First-principles data

crystal, symmetry, method, remark, ΔEf [eV atom⁻¹]
trigonal ZrNb2SiC4, "P3m1, #156", optB88-vdW, doubtful: it includes the strain energy of another functional's geometry, -0.09
cubic TiFeCoGe, "F-43m, #216", PBEsol, -, -0.54